Relaxed structures from a DFT study of these cases:
- C on O's site with added H near the interface of amorphous Al2O3 on amorphous InGaZnO4
- C on O's site near the interface of amorphous Al2O3 on amorphous InGaZnO4

They can include metastable forms and reference structures, such as a clean host or a free molecule. Learned potentials proposed many of the starting structures, and made any amorphous part.

A periodic cell (Al52CGa20HIn20O157Zn20, charge +5), relaxed in r2SCAN:
271
Lattice="11 0 0 0 11 0 0 0 25.6374" pbc="T T T"
Al 0.377 0.794 0.001
Ga 9.247 3.083 0.147
In 2.196 3.533 0.224
O 0.273 9.992 0.262
O 7.465 9.092 0.384
Zn 3.576 0.605 0.7
Zn 6.501 10.668 0.717
O 9.017 4.843 0.867
In 10.927 6.039 1.037
O 1.347 7.758 1.036
In 3.392 7.834 1.003
Ga 7.12 4.787 1.129
In 9.408 8.987 1.144
O 6.008 6.469 1.154
O 6.145 3.08 1.282
O 3.116 2.247 1.637
O 3.486 9.881 1.779
O 0.646 0.821 1.918
O 9.357 2.348 1.942
C 5.086 6.825 1.918
Zn 1.546 9.946 1.871
O 1.076 4.575 2.055
Zn 0.209 2.796 2.272
O 5.946 0.17 2.499
O 9.857 7.268 2.589
O 8.972 10.359 2.648
Ga 6.048 2.001 2.679
O 7.193 4.828 3.026
Ga 10.486 0.24 3.245
O 5.068 6.668 3.182
H 6.622 8.543 3.223
Ga 2.928 2.063 3.447
Zn 8.565 3.24 3.408
O 0.578 9.619 3.536
Zn 8.678 6.005 3.58
O 1.656 6.779 3.642
Ga 1.625 4.902 3.85
In 4.503 10.226 3.781
O 4.721 2.546 3.867
Ga 0.161 7.819 3.869
O 1.426 2.954 3.994
O 6.379 9.027 4.025
O 7.287 1.962 4.079
Zn 5.457 4.629 4.072
O 2.902 0.426 4.26
In 7.721 10.9 4.308
O 9.611 4.422 4.514
O 3.474 4.87 4.462
Zn 3.422 6.885 4.511
O 10.195 1.215 4.744
O 3.445 8.793 4.993
Zn 1.797 9.988 5.042
O 8.02 6.691 5.333
Ga 5.636 2.178 5.538
Zn 0.015 2.99 5.482
O 5.996 0.294 5.594
O 10.824 7.863 5.635
O 1.075 4.901 5.729
In 6.314 7.708 5.664
O 6.259 3.965 5.756
O 8.822 9.993 5.801
In 8.504 4.671 6.267
O 4.707 6.638 6.256
In 2.836 3.929 6.355
O 4.056 2.168 6.568
O 1.008 10.56 6.71
In 9.97 0.524 6.8
Zn 0.451 6.372 6.756
In 9.054 8.119 6.763
O 1.385 2.47 7.016
O 9.59 2.757 7.019
Zn 2.664 0.81 7.122
In 3.701 8.226 7.189
Zn 5.638 5.116 7.499
O 9.642 6.116 7.526
O 6.882 8.595 7.502
O 4.045 10.259 7.477
O 1.742 7.613 7.677
In 6.282 10.749 7.663
O 3.924 4.361 8.046
O 7.436 4.457 8.034
Ga 0.843 9.246 7.995
O 8.324 0.378 8.197
O 5.991 1.789 8.487
O 10.103 8.885 8.491
In 8.009 2.521 8.593
Ga 4.318 2.596 8.584
In 0.237 3.051 8.703
O 10.87 0.933 8.983
O 3.258 1.085 9.143
Zn 8.682 5.451 9.193
O 5.757 6.106 9.227
O 4.116 8.259 9.264
O 1.833 9.687 9.49
Ga 3.8 10.133 9.491
O 9.507 3.732 9.706
Zn 2.122 7.542 9.738
In 6.265 8.088 9.671
O 5.756 10.294 9.749
Zn 1.478 0.556 10.007
O 1.651 3.822 9.992
Ga 9.916 7.878 10.109
In 9.332 0.14 10.216
O 8.217 7.078 10.171
O 4.522 3.353 10.386
Ga 4.625 5.234 10.36
O 0.364 6.829 10.362
Zn 6.01 1.197 10.517
O 7.88 1.659 10.565
O 3.102 6.305 10.825
Ga 2.865 2.954 11.195
O 9.614 9.342 11.184
O 2.093 1.364 11.594
In 1.133 5.226 11.592
In 9.11 2.916 11.739
O 3.406 9.476 11.68
Ga 4.202 7.491 11.929
O 10.114 0.951 12.032
O 5.381 5.907 12.003
Zn 7.458 6.359 12.017
O 5.86 8.464 11.99
O 5.179 1.198 12.219
O 10.995 3.493 12.336
O 8.151 4.643 12.404
Zn 4.976 10.32 12.497
O 2.763 4.134 12.582
Ga 0.749 1.331 12.831
Ga 9.736 9.035 13.001
O 8.268 7.823 13.214
Ga 2.225 9.223 13.176
O 0.477 8.351 13.263
Zn 4.316 4.826 13.413
O 3.176 7.505 13.409
O 0.342 5.634 13.51
Ga 5.978 2.002 13.632
O 7.867 2.182 13.664
O 1.399 10.819 13.741
Ga 6.657 8.482 13.799
O 5.877 3.804 13.929
Al 7.681 4.139 14.034
Al 10.924 4.003 14.092
O 6.241 10.248 14.089
O 0.378 2.2 14.415
Al 0.545 7.037 14.47
O 9.434 10.121 14.455
In 9.322 1.218 14.917
O 9.292 3.871 14.892
O 7.348 5.679 14.982
O 2.989 9.34 15.029
O 4.039 5.762 15.239
Al 3.518 7.601 15.239
O 5.644 7.692 15.221
O 5.322 1.52 15.345
O 10.129 7.357 15.461
Al 1.773 10.529 15.485
O 1.867 6.815 15.565
Al 6.173 0.009 15.69
O 2.97 3.426 15.725
O 0.614 4.287 15.839
Al 5.718 5.813 15.803
Al 8.593 6.583 15.921
Al 9.726 9.085 15.89
Al 2.351 5.102 15.958
Al 1.274 2.556 16.063
O 2.109 1.035 16.25
O 7.812 0.414 16.276
Al 4.521 2.824 16.34
O 8.106 8.339 16.264
O 0.32 9.792 16.314
O 10.413 2.012 16.673
Al 9.682 3.711 16.707
O 5.643 4.198 16.726
O 5.476 9.841 16.797
Al 6.45 8.301 16.909
O 8.864 5.302 17.14
O 3.819 7.759 17.197
O 7.989 2.962 17.291
O 6.551 6.468 17.368
Al 7.177 4.496 17.588
O 2.285 5.339 17.734
O 2.608 10.241 17.728
Al 7.834 1.299 17.819
Al 4.075 9.404 17.763
O 4.183 1.979 17.859
O 1.484 2.686 18.002
Al 0.859 9.681 18.025
Al 2.525 1.112 18.079
Al 2.63 6.965 18.263
O 10.32 3.758 18.5
O 1.212 7.982 18.456
Al 10.802 1.941 18.592
O 10.127 9.26 18.644
O 6.402 0.676 18.667
O 6.713 8.587 18.687
O 0.758 0.325 18.792
Al 1.196 4.357 18.752
O 9.222 1.022 18.871
Al 7.177 6.886 19.117
O 7.399 4.856 19.325
Al 9.379 5.119 19.334
O 8.943 6.897 19.259
Al 10.616 7.615 19.32
Al 4.966 1.632 19.423
O 0.21 5.78 19.53
O 4.482 9.477 19.551
Al 6.319 10.076 19.708
Al 9.453 10.488 19.706
O 3.483 6.817 19.82
O 3.212 0.989 19.901
O 2.262 4.199 20.223
O 0.472 2.108 20.384
O 5.786 2.97 20.441
O 5.946 6.534 20.377
O 7.94 10.225 20.489
Al 0.998 0.382 20.62
Al 4.772 7.893 20.622
Al 6.093 4.782 20.782
O 5.479 0.477 20.884
O 2.002 9.871 20.852
Al 3.705 10.551 20.936
Al 3.011 5.594 21.022
O 10.944 7.803 21.037
O 9.503 4.829 21.08
O 10.397 10.622 21.162
Al 1.499 3.084 21.376
O 6.037 8.948 21.388
Al 0.074 5.94 21.454
Al 6.458 1.8 21.668
Al 1.577 8.307 21.727
O 4.419 4.838 21.888
O 1.81 6.499 21.909
O 3.61 8.341 21.975
O 8.146 2.26 22.104
Al 7.447 9.66 22.052
Al 8.647 3.964 22.301
O 0.676 4.249 22.32
O 7.067 4.829 22.323
O 1.121 0.717 22.458
O 2.798 2.587 22.521
Al 10.868 10.549 22.839
O 3.839 10.993 22.819
O 7.091 0.187 23.005
Al 4.196 3.483 23.03
O 10.317 6.221 23.119
O 5.548 2.256 23.187
Al 2.531 1.035 23.334
O 8.287 8.756 23.275
O 0.698 9.033 23.289
Al 8.448 1.293 23.614
Al 4.241 8.324 23.595
Al 5.387 0.19 23.687
Al 10.952 4.701 23.794
Al 6.591 5.688 23.806
Al 9.301 7.383 23.829
O 9.446 3.771 23.894
O 5.474 7.064 23.906
O 9.955 0.455 24.078
O 5.503 9.47 24.241
O 7.839 6.708 24.528
Al 6.859 8.256 24.525
O 2.86 8.377 24.708
O 4.023 3.484 24.799
O 2.103 0.883 25.025
O 6.508 4.433 24.984
Al 0.989 8.533 25
O 7.783 2.002 25.08
Al 5.9 2.721 25.142
O 1.032 5.116 25.092
O 10.258 7.717 25.293
O 5.303 0.893 25.359
O 0.132 2.566 25.623

A periodic cell (Al52CGa20HIn20O157Zn20, charge +5), relaxed in r2SCAN:
271
Lattice="11 0 0 0 11 0 0 0 25.6374" pbc="T T T"
Ga 9.323 2.991 0.191
In 2.175 3.469 0.206
O 0.387 9.96 0.256
O 7.485 9.075 0.428
Zn 7.192 0.256 0.84
Zn 3.762 0.526 0.766
O 9.027 4.719 0.879
In 10.903 5.967 1.033
O 1.266 7.624 1
Ga 7.111 4.729 1.11
O 6.006 6.463 1.146
In 3.289 7.708 1.064
O 6.062 3.075 1.238
H 6.979 8.805 1.212
In 9.656 8.972 1.268
O 3.157 2.217 1.634
O 3.4 9.761 1.716
O 0.62 0.85 1.861
C 5.073 6.788 1.926
O 1.17 4.578 2.044
Zn 1.549 10.106 1.998
O 9.505 2.341 2.098
O 5.702 0.217 2.182
Zn 0.37 2.842 2.309
O 8.762 10.546 2.335
Ga 5.906 1.981 2.644
O 9.847 7.215 2.588
Ga 10.122 0.674 2.971
O 7.195 4.801 2.998
O 5.073 6.624 3.183
O 0.381 9.577 3.421
Ga 2.959 2.033 3.456
Zn 8.498 3.253 3.492
Zn 8.622 6.033 3.615
O 1.687 6.766 3.604
In 4.456 10.054 3.602
O 7.318 1.804 3.804
O 4.713 2.552 3.929
Ga 1.68 4.909 3.866
Ga 0.185 7.788 3.868
O 1.482 2.956 4.022
O 6.296 9.181 4.01
O 2.894 0.333 4.102
Zn 5.474 4.656 4.095
In 7.632 10.804 4.351
O 9.594 4.438 4.522
O 3.5 4.888 4.519
Zn 3.439 6.887 4.542
O 10.172 1.256 4.697
Zn 1.634 10.036 4.921
O 3.308 8.782 4.968
O 7.98 6.702 5.353
Zn 10.996 3.014 5.483
Ga 5.609 2.228 5.628
O 10.817 7.835 5.626
In 6.328 7.874 5.562
O 6.336 3.947 5.71
O 1.066 4.913 5.718
O 6.214 0.512 5.79
O 8.858 9.963 5.763
O 4.793 6.707 6.246
In 8.497 4.697 6.285
In 2.811 3.955 6.399
O 4.016 2.195 6.596
In 9.943 0.536 6.75
O 0.987 10.584 6.669
Zn 0.454 6.38 6.773
In 9.045 8.105 6.773
O 1.357 2.49 7.016
O 9.572 2.761 7.018
Zn 2.639 0.819 7.128
In 3.692 8.275 7.123
O 4.067 10.301 7.433
Zn 5.643 5.238 7.517
O 9.647 6.113 7.542
O 6.91 8.619 7.514
O 1.749 7.629 7.662
In 6.332 10.77 7.728
O 3.958 4.4 8.043
O 7.408 4.48 8.037
Ga 0.845 9.265 7.963
O 8.366 0.391 8.221
O 5.987 1.823 8.547
O 10.117 8.888 8.479
In 8.004 2.538 8.598
Ga 4.318 2.63 8.605
In 0.224 3.054 8.719
O 10.894 0.949 9.008
O 3.256 1.105 9.134
Zn 8.655 5.468 9.205
O 4.124 8.283 9.204
O 5.785 6.119 9.29
O 1.856 9.712 9.449
Ga 3.812 10.159 9.414
O 9.492 3.75 9.706
Zn 2.156 7.565 9.713
In 6.263 8.111 9.662
O 5.743 10.316 9.774
Zn 1.499 0.561 10.018
O 1.65 3.841 9.989
Ga 9.933 7.892 10.101
In 9.355 0.16 10.229
O 8.231 7.101 10.18
O 4.504 3.375 10.407
Ga 4.633 5.25 10.399
O 0.391 6.858 10.361
Zn 6.007 1.24 10.542
O 7.889 1.667 10.576
O 3.114 6.331 10.825
Ga 2.846 2.976 11.209
O 9.643 9.355 11.185
O 2.1 1.373 11.607
In 1.134 5.257 11.594
In 9.109 2.932 11.743
O 3.39 9.442 11.706
O 5.377 5.918 12.044
Zn 7.455 6.371 12.014
Ga 4.194 7.505 11.952
O 5.859 8.473 11.989
O 10.106 0.962 12.07
O 5.166 1.206 12.234
O 10.988 3.521 12.327
O 8.136 4.651 12.408
Zn 4.964 10.324 12.477
O 2.752 4.158 12.593
Ga 0.756 1.318 12.842
Ga 9.737 9.033 13
O 8.267 7.828 13.217
Ga 2.219 9.206 13.19
O 0.473 8.346 13.282
Zn 4.308 4.836 13.43
O 3.163 7.476 13.432
O 0.36 5.638 13.528
Ga 5.969 2.007 13.644
O 7.856 2.19 13.671
Ga 6.653 8.49 13.793
O 1.398 10.81 13.751
O 5.869 3.808 13.949
Al 7.677 4.14 14.04
Al 10.931 4.006 14.088
O 6.235 10.254 14.086
O 0.395 2.213 14.409
Al 0.552 7.037 14.491
O 9.436 10.12 14.454
In 9.32 1.216 14.9
O 9.297 3.87 14.889
O 7.353 5.672 15
O 2.99 9.332 15.035
Al 3.521 7.596 15.249
O 5.649 7.692 15.221
O 4.037 5.76 15.263
O 5.321 1.52 15.356
O 10.131 7.352 15.476
Al 1.777 10.521 15.49
O 1.867 6.817 15.598
Al 6.175 0.009 15.687
O 2.97 3.423 15.731
Al 5.721 5.815 15.81
O 0.61 4.282 15.854
Al 8.595 6.581 15.934
Al 9.727 9.084 15.886
Al 2.35 5.097 15.968
Al 1.278 2.549 16.06
O 2.115 1.028 16.248
O 7.815 0.41 16.271
Al 4.523 2.825 16.346
O 8.111 8.34 16.268
O 0.322 9.784 16.317
O 10.415 1.998 16.665
Al 9.695 3.704 16.7
O 5.643 4.199 16.74
O 5.48 9.843 16.799
Al 6.457 8.308 16.907
O 8.873 5.296 17.152
O 3.83 7.76 17.201
O 7.997 2.955 17.29
O 6.558 6.477 17.37
Al 7.184 4.487 17.584
O 2.288 5.329 17.744
O 2.613 10.229 17.728
Al 7.846 1.29 17.815
Al 4.086 9.403 17.77
O 4.186 1.97 17.864
O 1.486 2.674 18.002
Al 0.859 9.668 18.024
Al 2.528 1.102 18.072
Al 2.624 6.966 18.242
O 10.324 3.741 18.497
O 1.205 7.971 18.459
Al 10.807 1.924 18.589
O 6.417 0.668 18.672
Al 1.185 4.346 18.745
O 6.735 8.602 18.689
O 10.128 9.251 18.656
O 0.773 0.313 18.781
O 9.227 1.006 18.875
Al 7.183 6.895 19.11
O 7.395 4.854 19.318
Al 9.376 5.105 19.323
O 8.943 6.887 19.275
Al 10.615 7.605 19.331
Al 4.983 1.633 19.419
O 0.198 5.767 19.533
O 4.499 9.48 19.559
Al 6.339 10.082 19.718
Al 9.461 10.478 19.722
O 3.472 6.832 19.804
O 3.206 0.98 19.91
O 2.243 4.188 20.221
O 0.474 2.079 20.384
O 5.78 2.982 20.428
O 5.954 6.551 20.366
O 7.957 10.212 20.532
Al 1.051 0.365 20.601
Al 4.768 7.889 20.628
Al 6.095 4.794 20.755
O 5.492 0.496 20.89
O 2.041 9.836 20.852
Al 3.734 10.556 20.939
Al 2.991 5.601 20.98
O 9.499 4.766 21.064
O 10.94 7.778 21.054
O 10.447 10.602 21.147
Al 1.487 3.067 21.37
O 6.012 8.964 21.411
Al 0.053 5.906 21.462
Al 6.397 1.841 21.712
Al 1.598 8.267 21.723
O 4.413 4.883 21.828
O 1.787 6.451 21.909
O 3.605 8.259 21.999
Al 7.43 9.647 22.081
O 8.117 2.189 22.152
Al 8.638 3.895 22.279
O 0.64 4.204 22.328
O 7.089 4.811 22.288
O 1.193 0.681 22.45
O 2.804 2.592 22.504
Al 10.946 10.502 22.806
O 3.893 10.976 22.819
Al 4.16 3.558 22.964
O 7.069 0.135 23.102
O 10.252 6.158 23.13
O 5.548 2.443 23.174
Al 2.596 1.035 23.33
O 8.212 8.699 23.32
O 0.743 8.985 23.283
Al 8.492 1.213 23.644
Al 4.209 8.179 23.621
Al 5.389 0.02 23.783
Al 10.893 4.627 23.794
Al 6.629 5.611 23.793
O 9.394 3.662 23.9
O 5.484 6.953 23.87
Al 9.271 7.346 23.857
O 10.023 0.376 24.038
O 5.444 9.334 24.308
Al 6.812 8.165 24.512
O 7.827 6.649 24.585
O 2.842 8.216 24.725
O 3.956 3.622 24.752
O 2.193 0.927 25.031
O 6.563 4.34 24.956
Al 1.007 8.463 24.992
Al 5.595 2.81 25.115
O 0.969 5.037 25.087
O 5.299 0.98 25.259
O 8.027 1.666 25.314
O 10.224 7.733 25.288
Al 0.461 0.752 25.579
O 0.144 2.514 25.575

A periodic cell (Al52CGa20HIn20O157Zn20, charge +5), relaxed in r2SCAN:
271
Lattice="11 0 0 0 11 0 0 0 25.6374" pbc="T T T"
Ga 9.271 3.055 0.186
In 2.157 3.483 0.231
O 7.698 9.514 0.311
O 0.318 9.977 0.275
Zn 7.015 0.287 0.7
O 8.989 4.872 0.742
Zn 3.758 0.571 0.777
In 10.877 5.996 1.039
O 1.252 7.659 1.003
Ga 7.103 4.769 1.116
O 5.962 6.43 1.1
In 3.278 7.72 1.076
O 6.052 3.121 1.208
In 9.492 9.021 1.247
O 3.165 2.253 1.625
O 3.433 9.77 1.706
O 0.618 0.853 1.919
C 5.074 6.795 1.904
Zn 1.57 10.072 1.903
O 9.399 2.439 1.968
O 1.087 4.565 2.058
O 5.676 0.316 2.166
Zn 0.234 2.804 2.375
Ga 5.941 2.059 2.647
O 9.867 7.278 2.609
O 8.975 10.459 2.659
O 7.217 4.831 2.995
O 5.108 6.678 3.166
Ga 10.491 0.27 3.305
Ga 2.982 2.066 3.449
Zn 8.544 3.241 3.467
O 0.583 9.642 3.535
Zn 8.644 6.059 3.618
O 1.704 6.801 3.59
In 4.531 10.086 3.562
Ga 1.673 4.927 3.845
O 7.285 1.884 3.888
O 4.728 2.627 3.92
Ga 0.204 7.825 3.876
O 1.497 2.97 4.015
O 2.992 0.372 4.12
Zn 5.496 4.7 4.096
O 6.349 9.254 4.05
In 7.703 10.866 4.377
O 9.607 4.447 4.522
O 3.506 4.928 4.496
Zn 3.464 6.905 4.528
O 10.264 1.291 4.776
O 3.428 8.786 4.978
Zn 1.86 10.032 5.031
O 8.014 6.738 5.359
Zn 0.04 3.054 5.513
Ga 5.673 2.261 5.594
In 6.355 7.909 5.554
O 10.853 7.863 5.634
O 6.345 4.009 5.728
O 1.093 4.934 5.712
O 6.286 0.555 5.834
O 8.938 10.019 5.813
O 4.845 6.708 6.245
In 8.515 4.723 6.283
In 2.856 3.98 6.38
O 4.073 2.226 6.591
O 1.062 10.603 6.702
In 10.007 0.569 6.828
Zn 0.48 6.397 6.772
In 9.076 8.14 6.778
O 1.406 2.526 7.04
Zn 2.692 0.859 7.135
O 9.613 2.793 7.053
In 3.756 8.254 7.15
O 4.099 10.298 7.433
Zn 5.678 5.244 7.507
O 9.676 6.139 7.544
O 6.937 8.64 7.524
O 1.794 7.634 7.667
In 6.372 10.791 7.747
O 3.979 4.426 8.049
O 7.444 4.497 8.046
Ga 0.894 9.268 7.972
O 8.397 0.411 8.269
O 10.163 8.903 8.493
O 6.015 1.844 8.578
In 8.03 2.562 8.619
Ga 4.351 2.656 8.599
In 0.25 3.089 8.728
O 10.916 0.974 9.025
O 3.289 1.123 9.134
Zn 8.689 5.49 9.203
O 4.154 8.295 9.23
O 5.81 6.133 9.288
Ga 3.845 10.178 9.393
O 1.895 9.723 9.464
O 9.519 3.776 9.729
Zn 2.178 7.581 9.73
In 6.293 8.123 9.67
O 5.763 10.332 9.79
Zn 1.531 0.573 10.011
O 1.669 3.861 10.007
Ga 9.96 7.91 10.11
O 8.258 7.115 10.19
In 9.37 0.18 10.256
O 4.52 3.39 10.412
Ga 4.649 5.264 10.387
O 0.415 6.875 10.384
Zn 6.02 1.268 10.555
O 7.904 1.692 10.602
O 3.13 6.335 10.832
Ga 2.864 2.986 11.213
O 9.659 9.366 11.202
O 2.113 1.382 11.61
In 1.152 5.266 11.612
O 3.394 9.424 11.74
In 9.127 2.953 11.751
O 5.39 5.923 12.045
Zn 7.464 6.369 12.01
Ga 4.201 7.511 11.961
O 5.87 8.474 11.993
O 10.105 0.971 12.105
O 5.168 1.208 12.241
O 0.008 3.52 12.339
O 8.14 4.653 12.425
Zn 4.972 10.325 12.469
O 2.758 4.154 12.609
Ga 0.769 1.323 12.844
Ga 9.738 9.023 13.012
O 8.27 7.817 13.23
Ga 2.219 9.189 13.204
O 0.471 8.336 13.308
Zn 4.318 4.845 13.418
O 3.165 7.454 13.444
O 0.371 5.63 13.55
Ga 5.962 2.007 13.656
O 7.847 2.188 13.693
O 1.397 10.803 13.749
Ga 6.652 8.478 13.794
O 5.865 3.808 13.963
Al 7.678 4.128 14.049
Al 10.938 3.998 14.1
O 6.229 10.239 14.092
O 0.405 2.206 14.418
Al 0.546 7.028 14.515
O 9.429 10.105 14.469
In 9.316 1.2 14.893
O 9.302 3.867 14.892
O 7.352 5.649 15.021
O 2.97 9.312 15.058
O 5.64 7.668 15.22
O 4.025 5.738 15.273
Al 3.512 7.575 15.256
O 5.309 1.505 15.362
O 10.125 7.338 15.501
Al 1.753 10.507 15.485
O 1.86 6.801 15.623
O 2.951 3.398 15.742
Al 6.163 10.993 15.689
Al 5.71 5.782 15.806
O 0.6 4.266 15.879
Al 9.711 9.07 15.904
Al 2.343 5.076 15.976
Al 8.589 6.565 15.95
Al 1.267 2.526 16.07
O 7.803 0.392 16.273
O 2.096 0.999 16.269
O 8.094 8.321 16.277
O 0.311 9.769 16.326
Al 4.505 2.804 16.352
O 10.409 1.979 16.664
Al 9.694 3.689 16.699
O 5.624 4.173 16.747
O 5.463 9.825 16.8
Al 6.431 8.278 16.895
O 8.874 5.281 17.173
O 3.822 7.74 17.209
O 7.988 2.944 17.273
O 6.546 6.444 17.369
Al 7.17 4.47 17.578
Al 7.823 1.284 17.805
O 2.282 5.304 17.755
Al 4.068 9.384 17.768
O 2.596 10.211 17.77
O 4.157 1.953 17.867
O 1.468 2.643 18.023
Al 0.847 9.644 18.033
Al 2.511 1.079 18.091
Al 2.608 6.946 18.244
O 10.314 3.717 18.504
O 1.188 7.949 18.474
Al 10.792 1.906 18.595
O 10.106 9.22 18.641
O 6.382 0.662 18.654
Al 1.163 4.327 18.741
O 6.694 8.567 18.678
O 0.725 0.277 18.818
O 9.208 1.01 18.86
Al 7.157 6.867 19.106
O 7.376 4.821 19.317
Al 9.354 5.084 19.312
O 8.914 6.867 19.284
Al 10.588 7.577 19.33
Al 4.952 1.604 19.416
O 0.178 5.75 19.528
O 4.489 9.456 19.568
Al 6.314 10.067 19.672
Al 9.464 10.477 19.681
O 3.454 6.817 19.808
O 3.203 0.951 19.913
O 2.205 4.166 20.224
O 0.446 2.045 20.416
O 5.761 2.946 20.412
O 5.92 6.508 20.353
O 7.93 10.242 20.434
Al 0.979 0.325 20.649
Al 4.772 7.87 20.614
Al 6.065 4.756 20.738
O 5.477 0.449 20.898
O 1.993 9.807 20.855
Al 3.69 10.513 20.935
Al 2.964 5.579 20.97
O 9.487 4.743 21.054
O 10.89 7.742 21.062
O 10.373 10.568 21.168
Al 1.464 3.045 21.379
O 6.084 8.884 21.405
Al 0.03 5.867 21.463
Al 6.391 1.809 21.68
Al 1.529 8.256 21.726
O 4.37 4.806 21.792
O 1.775 6.453 21.911
O 3.621 8.282 21.98
Al 7.492 9.668 21.985
O 8.089 2.197 22.12
Al 8.603 3.909 22.277
O 0.646 4.202 22.34
O 7.053 4.843 22.282
O 1.127 0.6 22.493
O 2.766 2.512 22.508
O 3.846 10.914 22.831
Al 4.137 3.475 22.936
Al 10.82 10.472 22.855
O 7.065 0.105 23.078
O 5.551 2.408 23.147
O 10.2 6.106 23.131
O 8.497 8.912 23.212
O 0.65 8.945 23.296
Al 2.534 0.968 23.36
Al 8.457 1.271 23.644
Al 4.143 8.185 23.621
Al 5.373 10.972 23.72
Al 10.889 4.594 23.818
Al 6.562 5.674 23.766
Al 9.308 7.398 23.769
O 9.386 3.629 23.871
O 4.938 6.54 23.916
O 9.964 0.43 24.081
H 4.283 5.862 24.151
O 5.524 9.199 24.186
O 7.609 6.96 24.327
Al 7.173 8.666 24.552
O 3.981 3.652 24.718
O 2.806 8.301 24.735
O 6.595 4.411 24.925
Al 0.945 8.486 25.018
O 2.156 0.898 25.065
Al 5.714 2.802 25.063
O 0.984 5.071 25.082
O 5.28 0.927 25.203
O 7.841 1.825 25.222
O 10.155 7.713 25.291
Al 0.407 0.785 25.629
O 0.133 2.549 25.563
